## NaHF2 (space group Pnnm), (001) surface, 6.9 Å film
SCAN+rVV10 results
electron affinity χ: 1.3 eV

## ZnMgS<sub>2</sub> (space group Pnma, orthorhombic), (100)-oriented surface, 9.4 Å thick
LDA results
electron affinity χ: 3.9 eV

## HgCd<sub>4</sub>Se<sub>5</sub> (space group I-4m2, tetragonal), (100)-oriented surface, 6.5 Å thick
LDA results
electron affinity χ: 4.3 eV

## KHI<sub>2</sub> (space group I4/mcm, tetragonal), (100)-oriented surface, 11.8 Å thick
HSE06 results
electron affinity χ: 1.8 eV

## zinc diarsenide (space group P4<sub>3</sub>2<sub>1</sub>2, tetragonal), (001)-oriented surface, 9.7 Å thick
SCAN+rVV10 results
electron affinity χ: 3.6 eV

## Cu<sub>2</sub>SiTe<sub>3</sub> (space group Cc, monoclinic), (010)-oriented surface, 12.5 Å thick
mBEEF results
electron affinity χ: 5.1 eV

## cadmium metagermanate (space group C2/c, monoclinic), (001)-oriented surface, 10.5 Å thick
mBEEF results
electron affinity χ: 5.0 eV

## calcium nitride (space group P-3m1, trigonal), (11-20)-oriented surface, 11.5 Å thick
MVS results
electron affinity χ: 1.6 eV

## niobium oxide dibromide (space group C2, monoclinic), two-dimensional crystal, thickness 1 layer
rVV10 results
electron affinity χ: 5.0 eV

## Hf2ZrSe6 (space group C2/m), sheet, 1 layer
r2SCAN+rVV10 results
electron affinity χ: 5.0 eV

## zinc germanium nitride (space group R3m, rhombohedral), (11-20)-oriented surface, 9.6 Å thick
LDA results
electron affinity χ: 5.3 eV

## monoclinic zirconia, (110)-oriented surface, 3.6 Å thick
r²SCAN results
electron affinity χ: 2.4 eV
experiment: ZrO2 (phase not stated): electron affinity 2.07 eV

## AlIn<sub>2</sub>P<sub>3</sub> (space group Cm, monoclinic), (010)-oriented surface, 12.2 Å thick
PBEsol+D3(BJ) results
electron affinity χ: 4.2 eV

## Tl2HfSe3 (space group P21/m), (010) surface, 5.9 Å film
HISS results
electron affinity χ: 3.4 eV

## Zn<sub>2</sub>MgO<sub>3</sub> (space group P-3m1, trigonal), (11-20)-oriented surface, 7.5 Å thick
PBEsol results
electron affinity χ: 4.4 eV

## Ag2Ga2SSe3 (space group C2), (100) surface, 16.3 Å film
r2SCAN+D3(BJ) results
electron affinity χ: 4.8 eV